Calculated properties

compound; symmetry; system; method; lattice parameter a [Å]; unit-cell edge length c [Å]; average of the 4 shortest interatomic distances from the doping site [Å]; lattice volume change on a per-atom basis [%]
Rb2Cu2TiS4; P42/mcm; vanadium on the Ti site, 1-in-4 replacement; DFT (r2SCAN); 5.585; 13.27; 2.242; -0.385